Simulation summary

formula & symmetry & system & functional & remark & result \\
\hline
monoclinic Mo$_3$NbTaW (100) & P2$_1$/m & 13.5-Å-thick slab & HSEsol & - & theoretical band gap 0.00 eV \\
Ga$_2$Pt$_2$Zn & - & (100) thin film, film thickness ~14 Å, plane indexed on the ordered lattice, Al replacing the outermost Ga atoms & GGA-PBEsol & - & density of states within about 0.2 eV of the Fermi level 0.309 states/eV per atom \\
tetragonal Co$_3$MoTi$_4$ (110) & P4/mmm & 8.5-Å-thick slab & GGA-PBEsol & - & density of states within about 0.2 eV of the Fermi level 0.889 states/eV per atom \\
trigonal Hg$_2$STe$_2$Zn & P3m1 & - & r²SCAN & - & theoretical band gap 0.00 eV \\
La2NiZnO6 & C2/m & - & DD-r²SCANH & - & theoretical widest gap near the Fermi level 2.020 eV; theoretical gap between filled and empty levels 2.020 eV \\
monoclinic Ca$_3$HfN$_6$Zr$_2$ & C2/m & substitutional S impurity at the N site (next to 3 Ca, 2 Hf and 1 Zr), on 1 of 18 sublattice sites & PET-OMat-S (machine-learned potential) & - & substitution energy 0.20 eV \\
monoclinic titanium(II) oxide & Pm & substitutional N impurity at the O site (site 1 of 9), on 1 of 18 sublattice sites & HSE & doubtful: it includes the strain energy of another functional's geometry & substitution energy 1.70 eV \\
monoclinic C$_3$GeSi$_5$Sn & Cm & - & GFN1-xTB (tight binding) & - & volume 15.7 Å³ per atom \\
triclinic In$_3$La$_2$SSe$_5$Y & P1 & - & SOGGA & doubtful: it includes the strain energy of another functional's geometry & energy of mixing from La2YIn3S6 and La2YIn3Se6 in the C2/m structure -0.792 meV/atom \\
monoclinic Al$_3$InP$_4$ (010) & Cm & 9.8-Å-thick slab & mBEEF & - & ionization potential 6.06 eV \\
tetragonal diplatinum silicide & - & substitutional Cd impurity at the Si site, on 1 of 8 sublattice sites & r²SCAN & doubtful: the cell's symmetry or starting geometry may have kept it from a lower structure & density of states within about 0.4 eV of the Fermi level 0.347 states/eV per atom \\
tetragonal MgMn$_2$Rh$_3$ & P4/mmm & neutral vacancy on the Rh sublattice (14-fold site), 24-site supercell, all Δμ = 0 relative to the elemental phases & MACE-MPA-0 (machine-learned potential) & - & defect formation energy 1.87 eV \\
orthorhombic Mo$_2$Ru$_5$W & Fmm2 & neutral vacancy on the W sublattice, 32-atom simulation cell & HSE & - & density of states within about 0.4 eV of the Fermi level 0.696 states/eV per atom \\
hexagonal Ga$_3$Nb$_2$Pt (10-10) & P6$_3$/mmc & 8.9-Å-thick slab & r²SCAN & - & density of states within about 0.2 eV of the Fermi level 0.708 states/eV per atom \\
hexagonal Cu$_3$Sn & P6$_3$/mmc & substitutional Mo impurity at the Sn site, on 1 of 6 sublattice sites & PBEsol+DMFT & - & largest lasting moment of a d shell in the paramagnet 0.823 μB; largest instantaneous moment of a d shell 2.039 μB \\
trigonal GeSb$_4$Se$_4$ & P-3m1 & substitutional Al impurity at the Ge site, 14.3% Al doping & HSE & - & theoretical gap between filled and empty levels 0.000 eV \\
rhombohedral CaNiSrZn (11-20) & R3m & 4.2-Å-thick slab & AM05 & - & work function 1.65 eV \\
triclinic GaSSe & P1 & - & GGA-PBEsol & doubtful & static permittivity 13.4 \\
tetragonal AsGe$_2$Ni$_9$ & P4/mmm & substitutional Si impurity at the Ge site, on 1 of 8 sublattice sites & HSE & doubtful: the average over energy may be far from the value at the Fermi level itself, and can even change the other way & density of states within about 0.4 eV of the Fermi level 0.323 states/eV per atom \\
orthorhombic Al$_4$CaPt & Cmcm & - & vdW-DF-cx & - & density of states within about 0.4 eV of the Fermi level 0.316 states/eV per atom \\
hexagonal Bi$_5$La$_3$Mg & P6$_3$/mcm & substitutional Cd impurity at the Mg site, on 1 of 4 sublattice sites & HSE & - & density of states within about 0.4 eV of the Fermi level 0.506 states/eV per atom \\
hexagonal SeTeY$_2$ & P6$_3$/mmc & - & PET-MAD-S 1.6 (machine-learned potential) & - & energy of formation -1.82 eV per atom \\
trigonal CoCu$_2$Ni$_2$ (10-10) & P-3m1 & 8.6-Å-thick slab & r²SCAN+rVV10 & - & density of states within about 0.2 eV of the Fermi level 0.766 states/eV per atom; spin polarisation near the Fermi level -61.23 %; largest spin moment on one atom 2.059 μB \\
InGa6AlN8 & F-43m & neutral N vacancy (next to 3 Ga and 1 In), 32-atom cell, from the pure elements & MACE-MPA-0 (machine-learned potential) & - & defect formation energy 2.17 eV \\
orthorhombic Al$_5$Pd$_6$ (001) & Immm & 12.9-Å-thick slab & PET-OMat-S (machine-learned potential) & - & surface energy 1.19 J/m² \\
Ag$_2$Cu$_3$ & - & (101) thin film, thickness ~8 Å, Ir replacing the outermost Ag atoms & GGA-PBEsol & - & work function 4.96 eV \\
tetragonal CaSi$_4$Sr & I-4m2 & - & HSE & - & theoretical band gap 0.00 eV \\
monoclinic CsHg$_2$Se$_2$Te$_2$Tl & C2 & - & r²SCAN & - & mean distance from Te to its 2 nearest neighbours 2.765 Å; mean distance from Se to its 2 nearest neighbours 2.591 Å \\
orthorhombic AlLaPt & Pnma & substitutional Zn impurity at the Pt site, on 1 of 8 sublattice sites & r²SCAN & - & substitution energy 2.34 eV \\
trigonal CuIrMg$_3$Y$_3$Zn & P3 & neutral vacancy on the Mg sublattice, 27-site supercell, all Δμ = 0 relative to the elemental phases & GGA-PBEsol & - & defect formation energy 1.62 eV \\
hexagonal AgAlZr (11-20) & P-6m2 & 11.2-Å-thick slab & MS-B86bl & doubtful: it includes the strain energy of another functional's geometry & surface energy 1.62 J/m² \\
tetragonal LaO$_2$TeY & I4mm & - & r²SCAN & - & mean electron mass 4.31 electron masses \\